DFT results

According to HSE06 hybrid DFT, Zn_Sn in Rh3Sn (Pm-3m) (11.1% Zn) has a density of states within about 0.4 eV of the Fermi level of 0.577 states/eV per atom. At the HSE03 level, C_i^× in YNi3AlB (P6/mmm) (36-atom cell) shows a density of states within about 0.4 eV of the Fermi level of 0.447 states/eV per atom. According to GGA-PBEsol, RuNbO4 (I41md) has a density of states within about 0.4 eV of the Fermi level of 0.383 states/eV per atom, a spin polarisation near the Fermi level of -2.64 % and a largest spin moment on one atom of 0.340 μB. According to r2SCAN meta-GGA, Mn_Rh in V3RhAu (I4mm) (1 in 5) (remark: doubtful) has a density of states within about 0.4 eV of the Fermi level of 0.835 states/eV per atom, a spin polarisation near the Fermi level of -4.12 %, a net spin moment of the cell of 4.545 μB and a largest spin moment on one atom of 3.863 μB. According to DFT-LDA, MgHfNi4 (F-43m) has a density of states within about 0.4 eV of the Fermi level of 0.750 states/eV per atom. According to r2SCAN meta-GGA, Nb2WTiO8 (Cmmm) has a density of states within about 0.4 eV of the Fermi level of 0.364 states/eV per atom. According to r2SCAN meta-GGA, Ca2Y4AlGaO2 (I4/mmm) has a density of states within about 0.4 eV of the Fermi level of 0.411 states/eV per atom, a shear modulus (Hill average) of 58.05 GPa, a Young's modulus (Hill average) of 139.9 GPa, an energy of mixing from CaY2AlO and CaY2GaO in the P4/mmm structure of -0.112 meV/atom, a Poisson's ratio (Hill average) of 0.205 and a longitudinal speed of sound in a polycrystal of 5.923 km/s. According to r2SCAN+rVV10, Co5Ge (Cmmm) has a density of states within about 0.4 eV of the Fermi level of 0.703 states/eV per atom, a spin polarisation near the Fermi level of -54.32 % and a largest spin moment on one atom of 1.813 μB. At the HSE06 hybrid DFT level, Ir_Ni^× in Hf5IrNi2 (Fmmm) (32-atom cell) shows a density of states within about 0.4 eV of the Fermi level of 0.674 states/eV per atom. According to rSCAN, V5Tl (Cmmm) has a density of states within about 0.4 eV of the Fermi level of 0.848 states/eV per atom. At the HSE06 hybrid DFT level, V4SbSe8 (I-4m2) shows a density of states within about 0.4 eV of the Fermi level of 0.172 states/eV per atom, a spin polarisation near the Fermi level of 26.92 % and a largest spin moment on one atom of 1.958 μB. According to v2-sregTM, LaYPd5Ga2 (P4/mmm) has a density of states within about 0.4 eV of the Fermi level of 0.500 states/eV per atom. At the r2SCAN meta-GGA level, v_Pd^× (site 1 of 3) in CaPd6Cu6 (C2/m) (26-atom cell) shows a density of states within about 0.4 eV of the Fermi level of 0.339 states/eV per atom. According to vdW-DF-cx, TiRhCo2 (P4/mmm) has a density of states within about 0.4 eV of the Fermi level of 1.329 states/eV per atom. According to GGA-PBEsol, Pt_Ir (site 1 of 3) in MgSc6Ir5 (C2/m) (1 in 10) has a density of states within about 0.4 eV of the Fermi level of 0.385 states/eV per atom. At the GGA-PBEsol level, Sc3PdSn2 (P4/mmm) shows a density of states within about 0.4 eV of the Fermi level of 0.825 states/eV per atom, a shear modulus (Hill average) of 28.81 GPa, a Young's modulus (Hill average) of 77.75 GPa, an elastic constant C11 of 122.6 GPa, an elastic constant C12 of 56.00 GPa and an elastic constant C13 of 74.08 GPa.